First-principles data

- Sc2Sb2Se3Te3 (No. 8), isolated sheet, 1 layer: vdW-DF3-opt1 calculated direct gap Eg,dir 0.758 eV
- LiC2HO2(010) (No. 2), 4.7 Å film: r2SCAN+rVV10 calculated direct gap Eg,dir 3.240 eV
- Ga3Al2P3Sb2(11-20) (No. 160), 6.1 Å film: LDA calculated direct gap Eg,dir 0.241 eV
- CsLiPbSe2, (001) surface slab, about 10 Å thick (on the ordered crystal's own axes), with Tl for the outermost Cs: HSE06 calculated direct gap Eg,dir 1.688 eV
- HgS (mercury(II) sulfide) (No. 31), (100) surface, 15.3 Å film: HSEsol calculated direct gap Eg,dir 1.625 eV; vs expt.: bulk HgS (cinnabar (alpha), P3121): band gap = 2.1 eV (direct)
- BeCN2, (100) surface slab, about 9 Å thick (on the ordered crystal's own axes): GW (G₀W₀@r2SCAN) calculated direct gap Eg,dir 6.847 eV
- scheelite-type potassium tetraoxotechnetate(VII), (001) surface, 6.3 Å film: HSE06 calculated direct gap Eg,dir 4.893 eV
- InSb2Se(010) (No. 2), 7.0 Å film: HSE06 calculated direct gap Eg,dir 1.554 eV
- BeZnS2(010) (No. 8), 9.0 Å film: HSE06 calculated direct gap Eg,dir 4.162 eV
- InGaAl3P5(100) (No. 44), 7.8 Å film: optB88-vdW calculated direct gap Eg,dir 1.762 eV
- HgZnSSe (No. 160): r2SCAN+D3(BJ) calculated direct gap Eg,dir 0.219 eV
- CsSrSbBr6 (P312): HSE12 calculated direct gap Eg,dir 4.173 eV